First-principles data

crystal & symmetry & functional & result \\
\hline
Ca12Co7FeO24 & P2 & r2SCAN+U & site moments (Fe) 3.93 μB \\
MnTi$_5$Te$_{10}$ & P$\bar{1}$, triclinic & r2SCAN+rVV10 & site moments (Mn) 4.15 μB \\
K$_2$LiCu$_2$Cl$_6$ & C2/m, monoclinic & r2SCAN+rVV10 & site moments (Cu) 0.33 μB \\
Tl$_2$PbCu(NO$_2$)$_6$ & Fmmm, orthorhombic & DFT-r2SCAN & site moments (Cu) 0.54 μB \\
Fe$_5$Pd & Cmmm, orthorhombic & DFT-r2SCAN & site moments (Pd) 0.49 μB \\
VFeAu & I4mm, tetragonal & DFT-r2SCAN & site moments (V) -1.78 μB; site moments (Fe) 2.89 μB \\
K$_6$VBr$_8$ & Fm$\bar{3}$m, cubic & r2SCAN+U+rVV10 & site moments (V) 2.64 μB \\
K$_3$CeU$_2$S$_6$ & C2/m, monoclinic & r2SCAN+rVV10 & site moments (Ce) 1.08 μB; site moments (U) 2.54 μB \\
Na$_2$Cr$_2$PuS$_6$ & C2/m, monoclinic & DFT-r2SCAN & site moments (Cr) 2.77 μB; site moments (Pu) 4.18 μB \\
Pt2MnSi & Cmcm & DFT-r2SCAN & site moments (Pt) 0.09 μB; site moments (Mn) 4.09 μB; site moments (Si) -0.04 μB \\
MoCrRh$_6$ & P4/mmm, tetragonal & DFT-r2SCAN & site moments (Mo) 0.16 μB; site moments (Cr) 2.87 μB \\
LaFeGeN & P4/nmm, tetragonal & DFT-r2SCAN & site moments (Fe) 2.50 μB; site moments (Ge) -0.04 μB; site moments (N) -0.03 μB \\
KLiWF$_6$ & C2/c, monoclinic & r2SCAN+U & site moments (W) 0.93 μB \\
Eu2CuTe4 & P-4m2 & r2SCAN+rVV10 & site moments (Eu) 6.79 μB; site moments (Cu) -0.04 μB \\
FrZnAmSe$_3$ & Cmcm, orthorhombic & r2SCAN+rVV10 & site moments (Am) 6.00 μB \\
NbCo$_9$Al$_2$ & P4/mmm, tetragonal & DFT-r2SCAN & site moments (Nb) -0.20 μB; site moments (Al) -0.05 μB \\
Sc3CoNi8 & R3m & DFT-r2SCAN & site moments (Co) 1.87 μB \\
Ac$_3$CuMn$_2$O$_9$ & P$\bar{3}$m1, trigonal & r2SCAN+U & site moments (Cu) -0.49 μB; site moments (Mn) 2.93 μB \\
Li2CePaSe4 & P2/m & DFT-r2SCAN & site moments (Ce) 1.12 μB; site moments (Pa) 1.30 μB \\
Ni$_2$MnPtO$_8$ & P2/m, monoclinic & r2SCAN+U & site moments (Ni) 1.01 μB; site moments (Mn) 2.73 μB; site moments (Pt) -0.32 μB \\
ZnTiSn(PO$_4$)$_3$ & R3c, rhombohedral & r2SCAN+U & site moments (Ti) 0.71 μB \\
NbNi3Se4 & P-43m & DFT-r2SCAN & site moments (Ni) 0.80 μB; site moments (Se) 0.10 μB \\
Fr$_2$LiCeI$_6$ & Fm$\bar{3}$m, cubic & r2SCAN+U & site moments (Ce) 1.03 μB \\
MnNiRhSn & I$\bar{4}$m2, tetragonal & DFT-r2SCAN & site moments (Mn) 3.91 μB; site moments (Ni) 0.55 μB; site moments (Rh) 0.37 μB \\